With r2SCAN+rVV10, we obtain for monoclinic ordered Sn₂Se₀.₅S₂.₅ [C2/m] a colour CIELAB (L*) of 65, a colour CIELAB (a*) of -4, a colour CIELAB (b*) of -2 and a colour CIELAB (C*) of 4.
Calculations on cubic La₆Pt₁₃In₄ [Im3̄m] with r2SCAN meta-GGA yield a colour CIELAB (L*) of 75, a colour CIELAB (a*) of 4, a colour CIELAB (b*) of 2 and a colour CIELAB (C*) of 4.
With r2SCAN meta-GGA, we obtain for orthorhombic ScZr₅Ru₆ [Cmmm] a colour CIELAB (L*) of 76, a colour CIELAB (a*) of 4, a colour CIELAB (b*) of 2 and a colour CIELAB (C*) of 4.
With r2SCAN meta-GGA, we obtain for Mg2RhHg2 [I4/mmm] a colour CIELAB (L*) of 86, a colour CIELAB (a*) of 0.00, a colour CIELAB (b*) of 4 and a colour CIELAB (C*) of 4.
With r2SCAN meta-GGA, we obtain for orthorhombic Cu₆Zn₅Ga [Cmmm] a colour CIELAB (L*) of 77, a colour CIELAB (a*) of 17, a colour CIELAB (b*) of 0.00 and a colour CIELAB (C*) of 17.
With r2SCAN meta-GGA, we obtain for PdCu6Au [P-6m2] a colour CIELAB (L*) of 84, a colour CIELAB (a*) of 0.00, a colour CIELAB (b*) of 6 and a colour CIELAB (C*) of 6.
With r2SCAN meta-GGA, we obtain for rhombohedral Hf₃Ni₈Cu [R3m] a colour CIELAB (L*) of 83, a colour CIELAB (a*) of 1, a colour CIELAB (b*) of 5 and a colour CIELAB (C*) of 5.
With r2SCAN meta-GGA, we obtain for orthorhombic LaIrAl [Pnma] a colour CIELAB (L*) of 76, a colour CIELAB (a*) of -1, a colour CIELAB (b*) of -2 and a colour CIELAB (C*) of 2.
Calculations on tetragonal Y₅Zn₄Ga [P4/mmm] with r2SCAN meta-GGA yield a colour CIELAB (L*) of 77, a colour CIELAB (a*) of 0.00, a colour CIELAB (b*) of 0.00 and a colour CIELAB (C*) of 0.00.
Calculations on Ca2Pt4ZnSi3 [P-4m2] with r2SCAN meta-GGA yield a colour CIELAB (L*) of 80, a colour CIELAB (a*) of 1, a colour CIELAB (b*) of 8 and a colour CIELAB (C*) of 8.
With r2SCAN meta-GGA, we obtain for orthorhombic HfZr₂NiRh₂In₃ [Amm2] a colour CIELAB (L*) of 78, a colour CIELAB (a*) of -3, a colour CIELAB (b*) of 3 and a colour CIELAB (C*) of 4.
Calculations on tetragonal Mg₂TiRh₃ [P4/mmm] with r2SCAN meta-GGA yield a colour CIELAB (L*) of 75, a colour CIELAB (a*) of 2, a colour CIELAB (b*) of 0.00 and a colour CIELAB (C*) of 2.
With r2SCAN meta-GGA, we obtain for Mg8Ni2In [C2/m] a colour CIELAB (L*) of 89, a colour CIELAB (a*) of -1, a colour CIELAB (b*) of 0.00 and a colour CIELAB (C*) of 1.
Calculations on rhombohedral YMo₆Te₈ [R3̄] with r2SCAN+rVV10 yield a colour CIELAB (L*) of 73, a colour CIELAB (a*) of -2, a colour CIELAB (b*) of 0.00 and a colour CIELAB (C*) of 2.
Calculations on tetragonal Sc₂TiSnN [P4/mmm] with r2SCAN meta-GGA yield a colour CIELAB (L*) of 71, a colour CIELAB (a*) of 1, a colour CIELAB (b*) of 5 and a colour CIELAB (C*) of 5.
With r2SCAN meta-GGA, we obtain for Zr6IrSe2 [P-62m] a colour CIELAB (L*) of 81, a colour CIELAB (a*) of 0.00, a colour CIELAB (b*) of 2 and a colour CIELAB (C*) of 2.
With r2SCAN+rVV10, we obtain for monoclinic AuRhTe₄ [C2/m] a colour CIELAB (L*) of 84, a colour CIELAB (a*) of -1, a colour CIELAB (b*) of 3 and a colour CIELAB (C*) of 3.
Calculations on monoclinic YNiCu₁₁ [C2/m] with r2SCAN meta-GGA yield a colour CIELAB (L*) of 84, a colour CIELAB (a*) of 0.00, a colour CIELAB (b*) of 5 and a colour CIELAB (C*) of 5.
Calculations on tetragonal ScAg₃Au₁₂ [P4/mmm] with r2SCAN meta-GGA yield a colour CIELAB (L*) of 85, a colour CIELAB (a*) of 9, a colour CIELAB (b*) of 19 and a colour CIELAB (C*) of 21.
With r2SCAN+rVV10, we obtain for Bi4SeS2 [R-3m] a colour CIELAB (L*) of 73, a colour CIELAB (a*) of -1, a colour CIELAB (b*) of -8 and a colour CIELAB (C*) of 8.
With r2SCAN meta-GGA, we obtain for Hf2Si [I4/mcm] a colour CIELAB (L*) of 75, a colour CIELAB (a*) of 0.00, a colour CIELAB (b*) of 3 and a colour CIELAB (C*) of 3.
With r2SCAN meta-GGA, we obtain for tetragonal Y₂Au₃Al₄Si [P4̄m2] a colour CIELAB (L*) of 77, a colour CIELAB (a*) of -2, a colour CIELAB (b*) of 0.00 and a colour CIELAB (C*) of 2.
With r2SCAN meta-GGA, we obtain for monoclinic Ca₈Rh₂Sn [C2/m] a colour CIELAB (L*) of 76, a colour CIELAB (a*) of 2, a colour CIELAB (b*) of 7 and a colour CIELAB (C*) of 7.
With r2SCAN meta-GGA, we obtain for orthorhombic La₂CoB₁₀ [Pbam] a colour CIELAB (L*) of 68, a colour CIELAB (a*) of -1, a colour CIELAB (b*) of 1 and a colour CIELAB (C*) of 1.
With r2SCAN meta-GGA, we obtain for orthorhombic Ni₂As [Cmc2₁] a colour CIELAB (L*) of 80, a colour CIELAB (a*) of -3, a colour CIELAB (b*) of 9 and a colour CIELAB (C*) of 9.
Calculations on orthorhombic Mg₈Pt₂Cu [Immm] with r2SCAN meta-GGA yield a colour CIELAB (L*) of 83, a colour CIELAB (a*) of 2, a colour CIELAB (b*) of -2 and a colour CIELAB (C*) of 3.
With r2SCAN+rVV10, we obtain for orthorhombic SrIrSb₂ [Immm] a colour CIELAB (L*) of 71, a colour CIELAB (a*) of 0.00, a colour CIELAB (b*) of 0.00 and a colour CIELAB (C*) of 1.
Calculations on orthorhombic Pd₃Pt₂Au₃ [Immm] with r2SCAN meta-GGA yield a colour CIELAB (L*) of 84, a colour CIELAB (a*) of 1, a colour CIELAB (b*) of 5 and a colour CIELAB (C*) of 5.
Calculations on Mg2NiSi2 [C2/m] with r2SCAN meta-GGA yield a colour CIELAB (L*) of 73, a colour CIELAB (a*) of 1, a colour CIELAB (b*) of -8 and a colour CIELAB (C*) of 8.
Calculations on tetragonal Hf₂TiP₂ [P4/mbm] with r2SCAN meta-GGA yield a colour CIELAB (L*) of 74, a colour CIELAB (a*) of 1, a colour CIELAB (b*) of 2 and a colour CIELAB (C*) of 2.
Calculations on hexagonal RbV₃Sb₅ [P6/mmm] with r2SCAN+rVV10 yield a colour CIELAB (L*) of 69, a colour CIELAB (a*) of 2, a colour CIELAB (b*) of 1 and a colour CIELAB (C*) of 2.
With r2SCAN+rVV10, we obtain for Pd2RhTe6 [P-31m] a colour CIELAB (L*) of 84, a colour CIELAB (a*) of 0.00, a colour CIELAB (b*) of -1 and a colour CIELAB (C*) of 1.